{"formula": "AlB7N8", "sg": "Imm2", "case": "at 6 GPa", "xc": "LDA", "volume per atom [Å³ per atom]": 8.2}
{"formula": "yttrium niobate", "sg": "P-4m2, #115", "xc": "PBE", "formation enthalpy [eV atom⁻¹]": -2.95}
{"formula": "trimolybdenum phosphide", "sg": "I-42m, #121", "case": "-1.5% uniaxial strain along [001]", "xc": "PBEsol", "cell length a [Å]": 9.784, "c-axis length [Å]": 4.728, "density [g/cm³]": 9.358, "average nearest-neighbor distance [Å]": 2.448, "shortest center-to-vertex distance in the P coordination polyhedron [Å]": 2.427, "maximum first-shell bond length around phosphorus [Å]": 2.490, "experiment": "unstrained Mo3P (tetragonal, I-42m): density 9.14 g/cm³; unstrained Mo3P (α-V3S type, I-42m): a = 9.794, c = 4.827 Å"}
{"formula": "CdInGaTe4", "sg": "P222, #16", "xc": "PBEsol", "volume per atom [Å³ per atom]": 33.1}